Computed values

## CaCo2P2 (space group I4/mmm), (100) surface, 3.8 Å film
DFT (PBEsol) results
mean nearest-neighbour (NN) spacing: 2.260 Å
slab thickness between the outermost nuclei: 2.106 Å
minimum interatomic distance: 2.135 Å

## AlSb, (110) slab, ~8 Å thick, outermost Sb replaced by Bi
DFT (PBEsol) results
electron work function: 4.51 eV